Simulation summary

When Al(C)–S(C) in cubic diamond (C) (charge 0, spin 1/2, about Cs symmetry, nucleus: C with 4 C at 1.51 to 1.58 Å, 2.43 Å from the atom with the most spin, mean of 2 alike) is calculated with DD-PBE0 on HSE06 geometries, the isotropic ¹³C hyperfine coupling a is 26.0 MHz, the axial ¹³C hyperfine coupling b (A∥ = a + 2b) is -0.78 MHz and the net spin on the atom (in its Voronoi cell) is 0.012 electrons.
We ran r2SCAN on HSE06 geometries on a pair made of a S-on-C substitution and a vanadium-on-Si substitution in 4H-SiC [P6_3mc, hexagonal] (4H polytype, charge +2, spin 1/2, on the quasi-cubic site of C and the quasi-cubic site of Si, about Cs symmetry, nucleus: C with 3 Si at 1.87 to 1.92 Å and 1 V at 1.88 Å, 1.88 Å from the atom with the most spin) (remark: in a test radical the isotropic part was over 25% off the all-electron value) and found that its isotropic ¹³C hyperfine coupling a is -19.3 MHz and its axial ¹³C hyperfine coupling b (A∥ = a + 2b) is -2.22 MHz.